DFT results

1. Fe5Co2Pt2Ni (No. 99), -2.4% isotropic strain within the (100) plane: GGA-PBEsol near-Fermi-level density of states (DOS, window half-width ≈ 0.2 eV) 0.888 states/eV per atom, spin polarization near E_F -59.77 %, maximum spin magnetic moment on a single atom 2.835 Bohr magnetons, strain energy 16.51 meV per atom, direction-averaged in-plane stress σ_ip (positive for tension) -8.636 GPa